First-principles data

compound & case & theory & remark & length of the Cl–B bond [Å] & d(Cl–Ga_surf) [Å] & perpendicular height above the outermost heavy atom of the adsorbate-free substrate [Å] \\
\hline
bare non-crystalline InGaZnO4 & Cl atom (bonded to B, and to Ga of the surface) of intact adsorbed BCl3, at a coverage of 0.86/nm² & r²SCAN+rVV10 & one small patch, and a learned potential made the glass; partly dissociated, with a bond stretched by over 18%; at best metastable, as a reacted form is lower & 2.07 & 2.38 & -0.1 \\